| Formula | Symmetry | System | Theory | Remark | Result |
|---|---|---|---|---|---|
| trigonal Zn₂Cu₂Ca₃P₄ | No. 164 | -4.5% [0001] uniaxial strain, lateral dimensions fixed | PET-MAD-S 1.6 (machine-learned potential) | - | lowest optical phonon at the zone centre (negative if imaginary) 61.95 cm⁻¹ |
| monoclinic Cd₂KCsOSe₂ | No. 8 | - | PBEsol | - | mean electronic relative permittivity 5.206; long-wavelength refractive index (mean over directions) 2.282 |
| rhombohedral Al₄CoIr₂ | No. 166 | - | r2SCAN | without LO-TO splitting | highest zone-center phonon 370 cm⁻¹ |
| cubic AuMoNb₂ | No. 225 | - | r2SCAN | - | lowest optical phonon at the zone centre (negative if imaginary) 121.2 cm⁻¹ |